compound, case, functional, remark, energy of mixing from In4Se3S and In4Te3S as such sheets [meV/atom]
In8Te5SeS2, sheet, GAM, doubtful: it includes the strain energy of another functional's geometry, -0.836
In8Te3Se3S2, freestanding sheet, HSE, -, 0.284